{"compound": "MgCdSSe", "space_group": "P3m1", "system": "(11-20) slab, thickness t = 4.2 Å", "method": "DFT (PBEsol)", "ionization potential [eV]": 6.36}
{"compound": "Ag3Au", "space_group": "P-3m1", "method": "DFT (PBEsol)", "energy of formation [eV per atom]": -0.02}